When B on Al's site next to Ca on Al's site in wurtzite AlN (P63mc) (charge +1, spin 1, about C1 symmetry, nucleus: Al with 4 N at 1.84 to 1.92 Å, 1.88 Å from the atom with the most spin) is calculated with PBEsol on HSE06 geometries (remark: the isotropic part lacks core polarization), the isotropic ²⁷Al hyperfine coupling a is -20.0 MHz and the axial ²⁷Al hyperfine coupling b (A∥ = a + 2b) is 0.64 MHz.